Computed values

When Ba3SrZn4O8 in Pm is calculated with r2SCAN meta-GGA, the mass per unit volume is 6.122 g/cm^3, the ⟨d_NN⟩ is 2.156 angstrom, the cell parameter a is 5.912 angstrom, the b lattice parameter is 3.445 angstrom, the unit-cell edge length c is 11.84 angstrom and the β (conventional cell) is 90.25 °.
We ran r2SCAN meta-GGA on HfSi3C4 in R3m and found that its mass per unit volume is 5.532 g/cm^3, its ⟨d_NN⟩ is 1.919 angstrom, its cell parameter a is 3.181 angstrom, its unit-cell edge length c is 31.94 angstrom and its average nearest-neighbor distance at the 4-coordinate Hf site is 2.107 angstrom.
When Cr2MoIr6Zn3 in Cmmm is calculated with r2SCAN meta-GGA, the mass per unit volume is 15.73 g/cm^3, the ⟨d_NN⟩ is 2.574 angstrom, the cell parameter a is 3.904 angstrom, the b lattice parameter is 11.75 angstrom, the unit-cell edge length c is 7.130 angstrom and the average distance from Mo to its 12 nearest neighbors is 2.701 angstrom.
When Co2Pt8ZnCd in I4/mmm is calculated with r2SCAN meta-GGA, the mass per unit volume is 17.45 g/cm^3, the ⟨d_NN⟩ is 2.695 angstrom, the cell parameter a is 3.909 angstrom, the unit-cell edge length c is 23.13 angstrom, the average distance from Zn to its 12 nearest neighbors is 2.771 angstrom and the average distance from Cd to its 12 nearest neighbors is 2.771 angstrom.
We ran r2SCAN meta-GGA on AlB2-type BaGa2 and found that its mass per unit volume is 5.310 g/cm^3, its ⟨d_NN⟩ is 2.903 angstrom and its average distance from Ga to its 3 nearest neighbors is 2.546 angstrom.
When ScTaC2 in R3m is calculated with DFT (PBEsol), the mass per unit volume is 8.732 g/cm^3, the ⟨d_NN⟩ is 2.211 angstrom, the cell parameter a is 3.145 angstrom, the unit-cell edge length c is 16.64 angstrom and the average nearest-neighbor distance at the 6-coordinate C site is 2.289 angstrom.
We ran r2SCAN meta-GGA on Hg4S2SeTe in R3m and found that its mass per unit volume is 7.642 g/cm^3, its ⟨d_NN⟩ is 2.623 angstrom, its cell parameter a is 4.347 angstrom, its unit-cell edge length c is 42.75 angstrom and its average nearest-neighbor distance at the 4-coordinate Hg site is 2.669 angstrom.
When Sn6Si5Ge in Cm is calculated with r2SCAN meta-GGA, the mass per unit volume is 4.697 g/cm^3, the ⟨d_NN⟩ is 2.493 angstrom, the cell parameter a is 7.397 angstrom, the b lattice parameter is 12.69 angstrom, the unit-cell edge length c is 7.399 angstrom and the β (conventional cell) is 109.6 °.
When Al2Y in I4/mmm is calculated with r2SCAN meta-GGA, the mass per unit volume is 3.776 g/cm^3, the ⟨d_NN⟩ is 2.884 angstrom, the cell parameter a is 3.352 angstrom, the unit-cell edge length c is 11.18 angstrom and the average nearest-neighbor distance at the 12-coordinate Al site is 3.088 angstrom. In the lab, Al2Y (Fd-3m) shows a density of 3.933 g/cm³ (X-ray density).
When NbVMo2 in P4/mmm is calculated with r2SCAN meta-GGA, the mass per unit volume is 8.959 g/cm^3, the ⟨d_NN⟩ is 2.724 angstrom, the cell parameter a is 4.443 angstrom, the unit-cell edge length c is 3.153 angstrom and the average nearest-neighbor distance at the 8-coordinate V site is 2.724 angstrom.
When CdHfF6 in Fm-3m is calculated with HSE06 hybrid DFT, the mass per unit volume is 4.451 g/cm^3, the ⟨d_NN⟩ is 2.021 angstrom, the cell parameter a is 8.454 angstrom and the average nearest-neighbor distance at the 6-coordinate Cd site is 2.238 angstrom.
When ordered MgSe0.4Te0.6 in I-4m2 is calculated with r2SCAN meta-GGA, the mass per unit volume is 3.596 g/cm^3, the ⟨d_NN⟩ is 2.693 angstrom, the cell parameter a is 4.444 angstrom, the unit-cell edge length c is 30.98 angstrom and the average nearest-neighbor distance at the 4-coordinate Se site is 2.609 angstrom.
We ran r2SCAN meta-GGA on MgCd3Te3Se in Pm and found that its mass per unit volume is 5.145 g/cm^3, its ⟨d_NN⟩ is 2.730 angstrom, its cell parameter a is 7.433 angstrom, its b lattice parameter is 4.549 angstrom, its unit-cell edge length c is 7.859 angstrom and its β (conventional cell) is 90.03 °.
When NbAu2 in Immm is calculated with r2SCAN meta-GGA, the mass per unit volume is 15.62 g/cm^3, the ⟨d_NN⟩ is 2.826 angstrom, the cell parameter a is 2.916 angstrom, the b lattice parameter is 4.167 angstrom, the unit-cell edge length c is 8.516 angstrom and the average nearest-neighbor distance at the 12-coordinate Au site is 2.902 angstrom.
We ran HSE06 hybrid DFT on Cs2MoCl5 in P4/mmm (remark: not the ground state) and found that its mass per unit volume is 3.112 g/cm^3, its ⟨d_NN⟩ is 2.753 angstrom, its cell parameter a is 7.611 angstrom, its unit-cell edge length c is 4.966 angstrom and its first-shell ⟨d⟩ at the Cl site is 2.454 angstrom.
We ran r2SCAN meta-GGA on zinc-blende InSb in F-43m (+1% biaxial strain in the (001) plane) and found that its mass per unit volume is 5.521 g/cm^3, its ⟨d_NN⟩ is 2.849 angstrom, its shortest center-to-vertex distance in the In coordination polyhedron is 2.849 angstrom, its maximum first-shell In–neighbour separation r_max is 2.849 angstrom and its strain perpendicular to the (001) plane is -1.062 %. In experiments on unstrained InSb (cubic, F-43m), the density is 5.775 g/cm³ (300 K).